Simulation summary

Crystal	System	Method	Remark	Result
a free-standing (001) film of 6 cation layers cut from monoclinic (P21/c) Hf0.5Zr0.5O2	Hf and Zr in alternate planes, with 1 HF taken up on each face per 27 Å² cell	r2SCAN+rVV10	not checked against measurements; sensitive to the arrangement of H	mean bond length of OH bound to 2 cations (at the face with the higher vacuum level) 2.17 Å; mean Bader charge of OH bound to 2 cations (at the face with the higher vacuum level) -0.69 e
slab model of the orthorhombic Pca21 HfO2 (111) surface (free-standing, 5 cation layers)	biaxially strained by +3%, positive and negative faces capped with OH⁻ and H⁺ respectively, 1 of each per 48 Å² cell, polar axis [001]	r2SCAN+rVV10	not checked against measurements	mean bond length of OH bound to 2 cations (at the polarization's negative face) 2.21 Å; mean Bader charge of OH bound to 2 cations (at the polarization's negative face) -0.71 e
free-standing (-111) slab of monoclinic (P21/c) ZrO2 with 2 cation layers	after adsorption of 4 H2O per 44 Å² on each of the two surfaces	r2SCAN+rVV10	not checked against measurements	mean bond length of OH bound to 2 cations (at the surface) 2.20 Å; mean Bader charge of OH bound to 2 cations (at the surface) -0.71 e; mean Bader charge of H2O bound to no cations (at the surface) -0.02 e; mean bond length of H2O bound to 1 cation (at the surface) 2.37 Å; mean Bader charge of H2O bound to 1 cation (at the surface) 0.00 e